DFT results

CuMnSb (copper manganese antimonide) (I4̄m2, No. 119), (110) in-plane biaxial strain of +2.25% by MACE-MPA-0 (machine-learned potential) -> strain-induced change in total energy 5.176 meV per atom, direction-averaged in-plane stress σip (positive for tension) 1.915 GPa
calcite-type gallium borate (R3̄c, No. 167), (0001) in-plane biaxial strain of +2.4% by PET-MAD-S 1.6 (machine-learned potential) -> strain-induced change in total energy 15.10 meV per atom, direction-averaged in-plane stress σip (positive for tension) 11.35 GPa
w-boron nitride, (0001) in-plane biaxial strain of -1.5% by non-SCC DFTB (tight binding) -> strain-induced change in total energy 7.078 meV per atom, direction-averaged in-plane stress σip (positive for tension) -12.42 GPa
TiTaNbC3 (I4mm), +1% uniaxial strain along [110], other dimensions held by MACE-MPA-0 (machine-learned potential) -> strain-induced change in total energy 2.212 meV per atom, uniaxial stress σ (positive in tension) 6.374 GPa
germanium diselenide (I4̄2d, No. 122), [001] axis strained uniaxially by +4.5% by PBEsol -> strain-induced change in total energy 1.878 meV per atom, uniaxial stress σ (positive in tension) 0.552 GPa
ordered Zr₀.₂Ti₀.₈N (I4/m, No. 87), [100] axis strained uniaxially by +1.2% by PET-MAD-S 1.6 (machine-learned potential) -> strain-induced change in total energy 1.744 meV per atom, uniaxial stress σ (positive in tension) 4.708 GPa
ordered W₀.₇₅Mo₀.₂₅S₂ (Imm2, No. 44), uniaxial [100] strain of -4.5%, laterally clamped by GFN1-xTB (tight binding) -> strain-induced change in total energy 23.64 meV per atom, uniaxial stress σ (positive in tension) -10.53 GPa
CoNi₃B₂ (cobalt nickel boride) (Fmm2, No. 42), [001] axis strained uniaxially by +2% by PET-OMat-S (machine-learned potential) -> strain-induced change in total energy 3.325 meV per atom, uniaxial stress σ (positive in tension) 6.108 GPa
Ti-Mn-Ga compound TiMnGa₂ (Cmmm, No. 65), (001) biaxial strain, ε∥ = +2.25%, ε⊥ = 0 by SevenNet-l3i5 (machine-learned potential) -> strain-induced change in total energy 8.169 meV per atom, direction-averaged in-plane stress σip (positive for tension) 3.721 GPa
ordered Cd₀.₂Hg₀.₂Zn₀.₆Te (Cm, No. 8), [001] axis strained uniaxially by +3% by PET-OMat-S (machine-learned potential) -> strain-induced change in total energy 2.786 meV per atom, uniaxial stress σ (positive in tension) 0.964 GPa
Ni₄Cd₃Si₃ (nickel cadmium silicide) (Pm, No. 6), (100) in-plane biaxial strain of +0.8% by PBEsol (remark: doubtful) -> strain-induced change in total energy 0.931 meV per atom
TiPBr (P6̄m2, No. 187), (0001) in-plane biaxial strain of -1.5% by r2SCAN+rVV10 -> strain-induced change in total energy 5.625 meV per atom, direction-averaged in-plane stress σip (positive for tension) -2.471 GPa
rubidium tetrachloroplatinate (P4/mmm, No. 123), uniaxial [110] strain of +3%, laterally clamped by PBE -> strain-induced change in total energy 2.142 meV per atom, uniaxial stress σ (positive in tension) 0.692 GPa
ordered Hf₀.₅Ti₀.₅N (C2/m, No. 12), (100) in-plane biaxial strain of +1.5% by MACE-MPA-0 (machine-learned potential) -> strain-induced change in total energy 6.300 meV per atom, direction-averaged in-plane stress σip (positive for tension) 6.251 GPa
tetragonal barium titanium oxide (P4mm, No. 99), [100] axis strained uniaxially by +1% by SevenNet-l3i5 (machine-learned potential) -> strain-induced change in total energy 0.729 meV per atom, uniaxial stress σ (positive in tension) 1.732 GPa
NbWMoSi₆ (niobium tungsten molybdenum silicide) (Fmm2, No. 42), (001) biaxial strain, ε∥ = +2.4%, ε⊥ = 0 by r2SCAN (remark: doubtful) -> strain-induced change in total energy 26.02 meV per atom
RbTlBi₂O₄ (rubidium thallium bismuth oxide) (C2, No. 5), [100] axis strained uniaxially by -1% by MACE-MPA-0 (machine-learned potential) -> strain-induced change in total energy 0.101 meV per atom, uniaxial stress σ (positive in tension) -0.176 GPa
ordered Hf₀.₅Zr₀.₂₅Ti₀.₂₅Se₂ (P3̄m1, No. 164), (0001) in-plane biaxial strain of -1.2% by r2SCAN+D3(BJ) -> strain-induced change in total energy 3.489 meV per atom, direction-averaged in-plane stress σip (positive for tension) -1.818 GPa
Fe-Pt-Ni compound FePtNi₆ (P4/mmm, No. 123), (001) in-plane biaxial strain of -4.5% by EAM (force field) -> strain-induced change in total energy 30.02 meV per atom, direction-averaged in-plane stress σip (positive for tension) -10.58 GPa
ordered Ge₀.₂₅Si₀.₇₅ (P4̄m2, No. 115), (100) in-plane biaxial strain of -1% by PBE -> strain-induced change in total energy 2.546 meV per atom, direction-averaged in-plane stress σip (positive for tension) -1.919 GPa
shandite (Ni₃Pb₂S₂), (0001) in-plane biaxial strain of +3% by r2SCAN (remark: doubtful) -> strain-induced change in total energy 9.428 meV per atom
rock salt lead(II) telluride, [001] axis strained uniaxially by +2.4% by CHGNet 0.3.0 (machine-learned potential) -> strain-induced change in total energy 0.784 meV per atom, uniaxial stress σ (positive in tension) 0.250 GPa
Zr₄Al₃C₆ (zirconium aluminum carbide) (P6₃/mmc, No. 194), applied [0001]–[112̄0] shear of +1.2% by MACE-MPA-0 (machine-learned potential) -> strain-induced change in total energy 0.830 meV per atom, shearing stress 1.784 GPa
In2Ga3P4As (Imm2), +1.6% biaxial strain in the (010) plane by GFN1-xTB (tight binding) -> strain-induced change in total energy 4.905 meV per atom, direction-averaged in-plane stress σip (positive for tension) 2.045 GPa
ordered Hf₀.₅Zr₀.₅ (P6̄m2, No. 187), (0001) in-plane biaxial strain of +2% by SevenNet-l3i5 (machine-learned potential) -> strain-induced change in total energy 4.607 meV per atom, direction-averaged in-plane stress σip (positive for tension) 1.633 GPa
Ti2IrNiSi2 (P21/m), +1.5% uniaxial strain along [001], other dimensions held by r2SCAN -> strain-induced change in total energy 3.226 meV per atom, uniaxial stress σ (positive in tension) 5.064 GPa
Ca₂ZnN₂ (calcium zinc nitride) (I4/mmm, No. 139), [110] axis strained uniaxially by -2.4% by optB88-vdW -> strain-induced change in total energy 4.578 meV per atom, uniaxial stress σ (positive in tension) -3.918 GPa
Bi4AsO4Br (C2/m), -3% biaxial strain in the (001) plane, other dimensions held by PBE -> strain-induced change in total energy 19.33 meV per atom, direction-averaged in-plane stress σip (positive for tension) -5.254 GPa
Al6N5P (P3m1), -2% biaxial strain in the (0001) plane by PET-MAD-S 1.6 (machine-learned potential) -> strain-induced change in total energy 9.689 meV per atom, direction-averaged in-plane stress σip (positive for tension) -6.813 GPa
Ga2AlAs3 (Imm2), +3% uniaxial strain along [010] by revPBE -> strain-induced change in total energy 6.965 meV per atom, uniaxial stress σ (positive in tension) 2.812 GPa
marcasite iron disulphide, [001] axis strained uniaxially by -1.6% by LDA -> strain-induced change in total energy 3.194 meV per atom, uniaxial stress σ (positive in tension) -4.865 GPa
A15 V3Ge (Pm-3n), -0.75% uniaxial strain along [001] by PET-OMat-S (machine-learned potential) -> strain-induced change in total energy 0.253 meV per atom, uniaxial stress σ (positive in tension) -0.784 GPa